At the PBE+D3(BJ) level, a sheet of ZrSSe in P-3m1 (1 layer) shows an average nearest-neighbor distance of 2.604 Å, a vertical distance between the top and bottom atoms of 3.050 Å and a cell parameter a of 3.702 Å.